crystal	symmetry	functional	remark	mixing enthalpy with respect to Amm2 Ga5Al3Sb8 and Amm2 Ga5Al3As8 [meV per atom]
Ga5Al3Sb2As6	Amm2	LDA	doubtful: it includes the strain energy of another functional's geometry	12.69